PBEsol predicts that Ni4CuAg4 (C2/m, no. 12) has a calculated Eg of 0.00 eV.

r2SCAN+D3(BJ) gives a Sb_Te center (site 5 of 5) in Bi4STe5 (P1, no. 1) (substituted fraction x = 1/15) a substitution energy E_sub of 1.09 eV.